DFT results

amorphous SiO2 with 4.1 OH groups/nm², C atom (in a molecule with no bond to the surface; bonded to 3 H and C; one of 2 alike) of intact adsorbed acetone, coverage = 0.69/nm2
functional: r2SCAN ΔSCF on r2SCAN+rVV10 geometries
remark: not checked against measurements; one small patch, and a learned potential made the glass; the surface is metastable, as it has a lower form; at best metastable, as a reacted form is lower
core-level C 1s binding-energy shift (relative to C bonded to 3 H and C in gaseous acetone): -0.08 eV
initial-state part of the C 1s shift (relative to C bonded to 3 H and C in gaseous acetone): 0.71 eV
final-state (screening) part of the C 1s shift (relative to C bonded to 3 H and C in gaseous acetone): -0.79 eV

amorphous Al2O3 with 7.2 OH groups/nm², C atom (in CH3; bonded to 3 H, and to Al of the surface) of reacted AlMe3 (split into C2H6Al (on O) and CH3 (on Al)), coverage = 0.90/nm2
functional: HSE06 ΔSCF on r2SCAN+rVV10 geometries
remark: not checked against measurements; one small patch, and a learned potential made the glass; the surface is metastable, as it has a lower form; other products may be lower
C 1s binding energy shift relative to C bonded to 3 H and Al in gas-phase trimethylaluminum: -1.79 eV

Ir(111), with a quarter layer of O in fcc hollows (2×2), C atom (bonded to 2 H and 2 C; one of 2 alike) of intact adsorbed BuSH, coverage 0.98 per nm²
functional: r2SCAN ΔSCF on r2SCAN+rVV10 geometries
remark: not checked against measurements; the hole is probably overscreened in this small cell
core-level C 1s binding-energy shift (relative to C bonded to 2 H and 2 C in gaseous BuSH, 1.52 and 1.53 Å from its heavy neighbours, after adding the adsorbate-free surface's work function): -0.60 eV
final-state (screening) part of the C 1s shift (relative to C bonded to 2 H and 2 C in gaseous BuSH, 1.52 and 1.53 Å from its heavy neighbours, after adding the adsorbate-free surface's work function): -1.51 eV

bare m-HfO2(-111) surface, C atom (in C9H24HfN3; bonded to 3 H and N; C-N 1.46 Å) of the adsorbed product of the step Hf(NEtMe)4 → Hf(NEtMe)3* + NEtMe*, coverage = 0.76/nm2
functional: r2SCAN ΔSCF on r2SCAN+rVV10 geometries
remark: not checked against measurements; the product may have lower forms
C 1s CLS (reference: C bound to 3 H and 1 N in gas-phase TEMAHf): -0.28 eV
C 1s binding energy shift excluding final-state screening, with respect to C bonded to 3 H and N in gas-phase TEMAHf: 0.66 eV
relaxation contribution to the C 1s chemical shift, referenced to C bonded to 3 H and one N in the free Hf(NEtMe)4 molecule: -0.94 eV

Ru(0001)-(2×2) with 0.25 ML of O in hcp sites, C atom (bonded to 3 H and N; one of 2 alike) of intact adsorbed SiMe3(NMe2), coverage = 0.99/nm2
functional: PBEsol ΔSCF on r2SCAN+rVV10 geometries
remark: not checked against measurements
C 1s core-electron binding energy shift (ΔCEBE) from C with 3 H and one N as bonded neighbours in an isolated DMATMS molecule, adsorbate-free work function added: -0.71 eV

(110) surface of molybdenum with a 2×1 superstructure of oxygen in threefold hollows at half-monolayer coverage, C atom (bonded to 3 H and C) of intact adsorbed EtCOOH, coverage = 0.89/nm2
functional: r2SCAN ΔSCF on r2SCAN+rVV10 geometries
remark: not checked against measurements
C 1s BE shift referenced to C with 3 H and one C as bonded neighbours in propanoic acid vapour, after addition of the adsorbate-free substrate's work function: -0.55 eV
initial-state part of the C 1s shift (relative to C bonded to 3 H and C in gaseous EtCOOH, after adding the adsorbate-free surface's work function): 1.37 eV
final-state (screening) part of the C 1s shift (relative to C bonded to 3 H and C in gaseous EtCOOH, after adding the adsorbate-free surface's work function): -1.92 eV

Si(100)-(2×1):F with F–Si–Si–F dimers, C atom (in CO; bonded to O, and to 2 Si of the surface) of reacted CO (inserted into a surface Si-Si bond), coverage = 0.85/nm2
functional: HSE06 ΔSCF on r2SCAN+rVV10 geometries
remark: not checked against measurements; other products may be lower; less sure, as electrons probably drifted into a level that the hole pulls down
C 1s XPS chemical shift referenced to the C atom bonded to O in the free CO molecule: -4.57 eV

clean Rh(111) surface, C atom (bonded to 2 H, and to 3 Rh of the surface) of intact adsorbed CH2, coverage = 1.01/nm2
functional: RPBE ΔSCF on r2SCAN+rVV10 geometries
remark: not checked against measurements; at best metastable, as a reacted form is lower
C 1s binding energy shift relative to C bonded to 4 H in gas-phase CH4, with the work function of the adsorbate-free surface added: -2.13 eV

SiO2 on the polar faces of 4H-SiC, C atom (bonded to 4 Si at 1.86 to 1.92 Å; 3.1 Å from the defect's centre; 6.4 Å into the 4H-SiC from the interface at the Si face (0001) of 4H-SiC) at Si on C's site (charge +1; spin moment 1 μB; 6.4 Å into the 4H-SiC from the interface at the Si face (0001) of 4H-SiC) in a stack
functional: HSE06 ΔSCF
remark: atoms' shifts narrowly missed their lab check; one small model of the interface; the mean of any spin-split line; not converged with the cell's size
ΔE_B(C 1s) relative to the mean E_B inside the 4H-SiC without the defect: 0.56 eV